Computed values

According to rev-vdW-DF2, BH3 adsorbed on Rh(111) precovered with 2.5 Me-amd per nm² (1.57 nm² cell, Me-amd: N,N'-dimethylacetamidinate) (remark: this method missed its lab check on clean surfaces) has an adsorption energy ΔE$_{ads}$ (exothermic negative) of -2.67 eV. At the HSE06 ΔSCF level, an O atom (bonded to 1 Si at 1.61 Å and 1 Hf at 1.98 Å with an angle of 155°; 3.2 Å from the defect's centre; 0.9 Å into the amorphous HfO2 from the interface) at a Si dangling bond (backed by three Si) (charge 0; spin moment 1 μB; 0.7 Å into the Si from the interface) in a stack of HfO$_2$ layer on the (001) surface of silicon (remark: atoms' shifts narrowly missed their lab check; one small model of the interface; the mean of any spin-split line) shows a ΔE$_B$(O 1s) referenced to the average line position inside the a-HfO$_2$ layer without the defect of -0.18 eV. According to r²SCAN, an O atom (bonded to 1 In, 1 Ga and 1 Zn; 1.65 Å from the defect) at interstitial H (charge -1; as a hydroxyl; nearest metals Zn at 2.4 Å, In at 2.6 Å, Ga at 2.6 Å, Ga at 2.6 Å and Zn at 2.7 Å) in amorphous multicomponent oxide with In, Ga and Zn cations in a mole ratio of 1:3:6 (remark: not checked against measurements; a learned potential made the glass; metals trap two of the electrons, and in HSE06 such forms are almost never as stable as charge +1; without the cell's charged background, about 0.2 eV higher per unit of positive charge; with the core hole its sign may differ) has an O 1s XPS binding energy shift (initial-state approximation) referenced to the mean of all O sites in the defect-free film of 0.09 eV and an initial-state contribution to the O 1s binding energy shift, referenced to the same atom with no defect present of 0.17 eV. According to HSE06 on r²SCAN geometries, an O atom (bonded to 4 In; 2.96 Å from the defect) at interstitial H (charge -1; as H on metal; nearest metals In at 1.9 Å, In at 2.0 Å, In at 2.8 Å, In at 3.0 Å and In at 3.3 Å) in In$_2$O$_3$ in the amorphous phase (remark: such values missed their lab check; a learned potential made the glass; usually not the lowest form at this charge) has a ¹⁷O quadrupolar coupling constant C_Q of 3.05 MHz. According to r²SCAN, an O atom (bonded to 2 In, 1 Ga and 1 Zn; 3.71 Å from the defect) at an O vacancy with one H 2.3 Å away (charge -1; as H on metal; the missing O was bonded to 3 In and 1 Ga; the metals nearest to the vacant site are Ga at 1.8 Å, In at 2.1 Å, In at 2.3 Å, In at 2.7 Å and Zn at 3.0 Å) in amorphous multicomponent oxide with In, Ga and Zn cations in a mole ratio of 3:1:2 (remark: such values missed their lab check; a learned potential made the glass; the structure isn't a minimum in HSE06; it may ionize in a larger cell; metals trap two of the electrons, and in HSE06 such forms are almost never as stable as charge +1) has a ¹⁷O quadrupolar coupling constant C_Q of -3.13 MHz and an electric field gradient asymmetry parameter of 0.54. According to HSE, O_i in amorphous InGaZnO$_4$ generated with a cooling rate of 3 K/ps (at a site where it rests at charge 0 as a peroxide ion, with O bonded to Ga at 2.01 Å, In at 2.19 Å, In at 2.30 Å, and O bonded to Zn at 1.96 Å, In at 2.42 Å) (remark: a learned potential made the glass; not checked against measurements, and a related check on crystals missed; a single hole may be bound too weakly; one site in one model) has a defect correlation energy U_eff of -0.41 eV. At the HSE level, an N vacancy with added H and F near the interface of Al2O3 on GaN(0001) (1.5 Å from the Al$_2$O$_3$/Ga-face GaN(0001) interface (interface 1), on the GaN side) (remark: one site in one model; this method missed its lab check) shows an a$_{iso}$ (69Ga, atom with the most spin, q = 0) of 2656.0 MHz. According to BEEF-vdW on rev-vdW-DF2 geometries, an ordered monolayer of the phosphonic acid C12H27O3P (R-PO(OH)2 → RPO3H* + H*, R = dodecyl, H* on a surface anion) on bare RuO$_2$(110) surface (remark: this kind of calculation missed its lab check; r2SCAN+rVV10's magnetism here may be an artefact; at one density or more, not every molecule is bonded to the surface; at one density or more, protons moved, so the layer isn't quite the equation's product; at one density or more, without spin, though the layer may be magnetic; at one density or more, a proton has passed between the heads, so the equation gives their average form) has a packing density with the lowest energy per molecule among 2.55, 3.4 and 5.1 of 2.55 molecules/nm².